Q: What does PBEsol give for the (10-1) surface of Dy2MgTiO6 (space group P21/c)?
A: The surface energy is 1.48 J/m².

Task: estimate the r2SCAN+rVV10 result for orthorhombic LaSbTe(102) (space group #62) (remark: may be polar).
Answer: surface energy 0.75 J/m²

Task: estimate the r²SCAN result for orthorhombic Bi24Sb2O41(011) (space group #16).
Answer: surface energy 0.60 J/m²

Q: What does r2SCAN+rVV10 give for orthorhombic Ag2Te3(120) (space group #43) (remark: perhaps lowered by a distortion)?
A: The surface energy is 0.34 J/m².